a-InGaZnO4 (cooling rate 3 K/ps), Zn atom (bonded to 4 O at 1.89 to 2.04 Å), defect-free, quenched sample 4 by r²SCAN with semicore states (remark: such values missed their lab check; a learned potential made the glass) => C_Q(⁶⁷Zn) 19.4 MHz